Hf2Ta4W7 in R-3m, pair: Ta W / a learned potential / ML-potential energy change for the most favourable interchange of two atoms (ML-relaxed cells, not DFT-relaxed) 0.39 eV / machine-learned potential energy difference, lowest competing ordering minus the given structure, in cells relaxed by that potential and not by DFT (smallest cells, or any size if clearly below that structure) 30 meV atom⁻¹
Mg2PdPt in I4/mmm, pair: Pd Pt / a learned potential / ML-potential energy change for the most favourable interchange of two atoms (ML-relaxed cells, not DFT-relaxed) 0.09 eV / machine-learned potential energy difference, lowest competing ordering minus the given structure, in cells relaxed by that potential and not by DFT (smallest cells, or any size if clearly below that structure) 7 meV atom⁻¹
monoclinic Sr4Y4Mn2Fe3Zr3O24 in Cc, monoclinic, pair: Fe Mn / a learned potential / ML-potential energy change for the most favourable interchange of two atoms (ML-relaxed cells, not DFT-relaxed) -0.13 eV / machine-learned potential energy difference, lowest competing ordering minus the given structure, in cells relaxed by that potential and not by DFT (smallest cells, or any size if clearly below that structure) -3 meV atom⁻¹
tetragonal Li2CoNi6Ga3 intermetallic in I4/mmm, tetragonal, pair: Co Ni / a learned potential / ML-potential energy change for the most favourable interchange of two atoms (ML-relaxed cells, not DFT-relaxed) -0.11 eV / machine-learned potential energy difference, lowest competing ordering minus the given structure, in cells relaxed by that potential and not by DFT (smallest cells, or any size if clearly below that structure) -5 meV atom⁻¹